Within rev-vdW-DF2, HfNI in P4/nmm (on the lattice of UNI) is found to have a mean nearest-neighbor separation of 2.564 Å and an avg. NN distance at the Hf site (4 neighbors) of 2.142 Å.
MnPtAl in P63/mmc was studied in DFT-LDA, where its D(E) averaged from about 0.2 eV below to about 0.2 eV above E$_{F}$ equals 0.681 states/eV per atom, its degree of spin polarisation around E$_{F}$ equals -41.18 % and its maximum site-projected spin moment equals 3.147 μB.
hexagonal zirconium palladium antimonide (ZrPd$_{2}$Sb) in P6$_{3}$/mmc was studied in GGA-PBEsol, where its volume equals 18 Å³/atom.
Ag8Pb in I4/mmm was studied in MACE-MPA-0 (machine-learned potential), where its enthalpy of formation equals 0.0 eV/atom.
tetragonal scandium cobalt carbide (ScCoC) in P4$_{2}$/mmc (AFM, alternating (110) planes) was studied in GGA-PBEsol, where its crystal density equals 5.104 g/cc and its mean nearest-neighbor separation equals 1.952 Å.
Within DFT-LDA, rhombohedral Mg$_{5}$BeSSe$_{5}$ in R3 (remark: doubtful: it includes the strain energy of another functional's geometry) is found to have an enthalpy of formation of -1.2 eV/atom.
tetragonal Fe-Pt-Ni compound FePt$_{2}$Ni in P4/mmm ((001)-plane biaxial strain: +0.75%) was studied in PBEsol+DMFT, where its calculated band gap E$_{g}$ equals 0.0 eV.
monoclinic C$_{10}$H$_{10}$I$_{2}$N$_{2}$Pd in C2/m was studied in rev-vdW-DF2 (remark: doubtful: it includes the strain energy of another functional's geometry), where its enthalpy of formation equals -0.1 eV/atom.
La3N2Pb in #139 was studied in M06-SX, where its calculated band gap E$_{g}$ equals 0.0 eV.
Within MS0, Y2ZrIr3 in P4/mmm is found to have a calculated band gap E$_{g}$ of 0.0 eV.
rhombohedral cobalt nickel chloride (CoNiCl$_{6}$) in R3m was studied in rev-vdW-DF2, where its net magnetization equals 0.1 Bohr magnetons per atom.
cubic Sc-Ag-Sn compound ScAg$_{4}$Sn in F-43m was studied in LDA (VWN), where its calculated band gap E$_{g}$ equals 0.0 eV.
Within HSE, tetragonal Sr$_{2}$Ca$_{2}$Sb$_{2}$Se in I4/mmm (cell parameters taken from Ba$_{2}$Ca$_{2}$Sb$_{2}$Se) is found to have a calculated band gap E$_{g}$ of 1.5 eV.
Within GGA-PBEsol, monoclinic BeSnPSb in Cc is found to have a bulk elastic modulus of 63 GPa.
orthorhombic CIF$_{3}$ in Cmc2$_{1}$ ((010)-plane biaxial strain: +0.75%) was studied in PBEsol+D3, where its volume equals 19 Å³/atom.
hexagonal Eu-Pt compound EuPt in P6$_{3}$/mmc was studied in HSE (remark: without LO-TO splitting), where its ω$_{max}$(Γ) equals 145 cm^-1.